{"formula": "a-AlF3", "case": "reaction Al(C2H5)3* → Al vacancy + Al(C2H5)3(g) at a top Al atom (originally bonded to 5 F), 1.39 nm² surface cell", "xc": "rev-vdW-DF2//r2SCAN+rVV10", "remark": "not checked against measurements; a state may be metastable; one site of one small amorphous model", "energy to desorb the etch product [eV]": 1.79}
{"formula": "amorphous AlOF", "case": "reaction AlCl3* → Al vacancy + AlCl3(g) at a top Al atom (originally bonded to 4 F and 2 O), in a rebuilt form of the surface, 1.39 nm² cell", "xc": "RPBE//r2SCAN+rVV10", "remark": "not checked against measurements; a state may be metastable; one site of one small amorphous model", "energy to desorb the etch product [eV]": 1.62}
{"formula": "amorphous HfO2 with 6.7 F per nm²", "case": "reaction Hf(C2H5)4* → Hf vacancy + Hf(C2H5)4(g) at a top Hf atom (originally bonded to 5 F and 1 O), 1.19 nm² cell", "xc": "RPBE//r2SCAN+rVV10", "remark": "not checked against measurements; a state may be metastable; one patch of a glass that a learned potential made; the surface is metastable, as it has a lower form", "energy to desorb the etch product [eV]": -0.90}
{"formula": "β-ZrF4(100)", "case": "reaction ZrBr* + 3 F* → Zr vacancy + ZrF3Br(g) at a top Zr atom (originally bonded to 6 F), 1.54 nm² cell", "xc": "rev-vdW-DF2//r2SCAN+rVV10", "remark": "not checked against measurements", "energy to desorb the etch product [eV]": 2.52}